Calculated properties

| crystal | symmetry | system | theory | remark | result |
|---|---|---|---|---|---|
| hydroxylated monoclinic ZrO2 (-111) surface with a bridging OH density of 4.5 nm⁻² | - | reaction O-H* + MoCl5 → O-MoCl4* + HCl at a full inhibitor layer of aniline (bound by aniline + OH* → C6H6N* + H2O; 2.3 per nm²), 1.33 nm² cell | optB88-vdW//r2SCAN+rVV10 | not checked against measurements | reaction energy (from the separated reactants to the adsorbed products) -0.94 eV |
| C3 La2 Ni5 | P4/mbm, No. 127 | r2SCAN structure | LAK | - | mean Fermi velocity 2.12 ×10⁵ m/s |
| TaCl(OH)⁺ → TaCl⁺ + OH (gas phase) | - | - | ωB97M-V//ωB97X-D3(BJ) | not checked against measurements | dissociation energy at 0 K 5.83 eV |
| Br-covered Mo5Si3(110) surface with Si termination (atomic Br adlayer) | - | 1.01 nm² cell | harmonic free energies on r2SCAN+rVV10//rev-vdW-DF2 | not checked against measurements; rough, and ignores reactions | equilibrium coverage (200 °C, under 10 Pa of Br2) 8.0 per nm²; equilibrium coverage (300 °C, under 10 Pa of Br2) 7.0 per nm²; equilibrium coverage (400 °C, under 10 Pa of Br2) 7.0 per nm² |
| bare β-Ga2O3(010) | - | surface Ga atom (bonded to 3 O, and to N of the adsorbate; 0.1 Å above the adsorbate-free surface's top heavy atom) beside the adsorbed product of the step SiMe3(NMe2) → SiMe3* + NMe2*, coverage 0.73 per nm² | r2SCAN ΔSCF on r2SCAN+rVV10 geometries | its lab check passed, but had no case like this; the surface is metastable, as it has a lower form; the product may have lower forms | core-level Ga 2p3/2 binding-energy shift (relative to the substrate's own line) 0.58 eV; initial-state part of the Ga 2p3/2 shift (relative to the substrate's own line) 0.71 eV; final-state (screening) part of the Ga 2p3/2 shift (relative to the substrate's own line) -0.13 eV |
| step in which adsorbed CH2CHCHCHO and adsorbed O react to give adsorbed CH2CHCHCO and adsorbed OH on Rh(211) | - | - | RPBE//rev-vdW-DF2 | - | activation barrier from the separately adsorbed reactants 1.78 eV |
| protolysis transition state (TiF4 + HN(CH3)2 → Ti(N(CH3)2)F3 + HF, gas phase) | - | singlet path | ωB97X-D3(BJ) | - | magnitude of the imaginary frequency 48 cm-1; total Hirshfeld charge on the first reactant's atoms -0.20 e |
| unfunctionalized (0001) face of hexagonal La2O3 | - | O atom (in C2H3O2; bonded to C, and to 2 La of the surface; one of 2 alike) of reacted acetic acid (split into C2H3O2 (on La) and H (on O)), coverage 0.83 per nm² | HSE06 ΔSCF on r2SCAN+rVV10 geometries | not checked against measurements; other products may be lower; a little less sure, as it converged slowly | core-level O 1s binding-energy shift (relative to O bonded to C in gaseous AcOH) -1.88 eV |
| beta-Si3N4 (10-10) surface, 4.5 NH2/nm² + 4.5 NH/nm² | - | reaction NH2* + HCOOH → O2CH* + NH3 (surface group's replacement), 1.32 nm² cell | HSE06-D3(BJ)//r2SCAN+rVV10 | not checked against measurements; a barrierless path may exist | activation barrier (from the adsorbed state) 1.06 eV; transition-state energy (relative to the separated reactants) 0.13 eV; reverse barrier (from the adsorbed products) 1.04 eV |
| thermal ALD of MoSi2 on Si-terminated tetragonal MoSi2(112) from MoF5, then SiHCl3, then H2 | - | doses: 10 Pa for 2 s then 100 Pa for 10 s then 100 Pa for 10 s, with 5 s purges | a mean-field microkinetic model on RPBE//rev-vdW-DF2 (worse than guessing on published processes) | this model missed its lab check; growth from the precursor alone may be false; saturation is unsure, as dense layers rebuild the surface; no growth of MoSi2; that may be false, as this functional puts deposition too far uphill; not yet steady | net Mo growth per cycle (200 °C) 0.00 atoms/nm²; net Si growth per cycle (200 °C) -0.039 atoms/nm²; net Mo growth per cycle (300 °C) 0.00 atoms/nm²; net Si growth per cycle (300 °C) 0.00 atoms/nm² |
| a-InGaZnO (In:Ga:Zn = 1:1:4) | - | Zn atom (bonded to 4 O at 1.94 to 2.02 Å), defect-free, quenched sample 1 | LAK on r2SCAN geometries | such values missed their lab check; a learned potential made the glass | quadrupole coupling C_Q of ⁶⁷Zn 23.6 MHz |
| gaseous Ru(OAc)2 | - | - | r2SCAN-D4//PBE0-D3(BJ) | - | energy of the broken-symmetry singlet relative to the triplet 33.4 kJ/mol |
| gas-phase dissociation AuCl(CNMe) → Au(CNMe) + Cl | - | CNMe: methyl isocyanide | B2GP-PLYP-D3(BJ)//ωB97X-D3(BJ) | not checked against measurements | bond dissociation energy at 0 K 4.79 eV |
| hydroxylated α-Al2O3(0001) with 15.3 bridging OH/nm² | - | reaction O-H* + O-MoF5* → (O)2MoF4* + HF (later ligand exchange; following O-H* + MoF6 → O-MoF5* + HF; the grafted Mo is bonded to one O of the surface), 1.37 nm² cell | transition-state theory on RPBE//r2SCAN+rVV10 | r2SCAN+rVV10 missed its lab check on barriers; a higher saddle may lie on the way; a lower path may exist | log10 of the rate constant of crossing the barrier in s⁻¹ (100 °C) -11.1; log10 of the rate constant of crossing the barrier in s⁻¹ (200 °C) -6.3; log10 of the rate constant of crossing the barrier in s⁻¹ (300 °C) -3.2; log10 of the rate constant of crossing the barrier in s⁻¹ (400 °C) -1.0 |
| a-InGaZnO4 (cooling rate 270 K/ps) | - | In atom (neighbours O at 2.09, 2.12, 2.21, 2.26 and 2.27 Å; nearest metal Ga at 2.93 Å; 2.42 Å from the defect) at an O vacancy holding one H (charge 0; as H on metal; the missing O was bonded to 1 In, 1 Ga and 2 Zn; nearest metals Ga at 1.8 Å, Zn at 2.1 Å, In at 2.4 Å, Zn at 2.6 Å and Ga at 2.6 Å) | HSE06 on r2SCAN geometries | a learned potential made the glass; this form is never the stable one in HSE06 | net s spin on the atom (in its PAW sphere) 0.063 electrons; net p spin on the atom (in its PAW sphere) 0.067 electrons; net d spin on the atom (in its PAW sphere) 0.016 electrons |
| Ru | P63/mmc | in biaxial tension in (10-10), equal strains in the plane, free along its normal | r²SCAN | past the first instability in r2SCAN | lowest phonon frequency (over a small supercell's wavevectors without the translations, negative if imaginary, at 6% biaxial strain) -1.38 THz; lowest phonon frequency (over a small supercell's wavevectors without the translations, negative if imaginary, at 8% biaxial strain) -3.09 THz; lowest phonon frequency (over a small supercell's wavevectors without the translations, negative if imaginary, at 12% biaxial strain) -4.60 THz |